compound & symmetry & system & theory & result \\
\hline
Ni2ZnGa & Fm-3m & hydrogen interstitial & r2SCAN meta-GGA & net spin moment change of the simulation cell after inserting one hydrogen atom 0.00 μ_B \\
Sr3MgZnAs2Se2 (0001) surface & R3m & - & r²SCAN+rVV10 & surface energy per unit area 0.78 J m⁻² \\
Na2Ag5CuO8 & P-4m2 & - & r2SCAN meta-GGA & E_f -0.58 eV atom⁻¹ \\
Li2Sn3O7 & P-1 & - & r²SCAN+rVV10 & mass per unit volume 5.62 g/cm^3; formation energy with respect to competing phases 91 meV per atom; cohesive energy 4.74 eV atom⁻¹ \\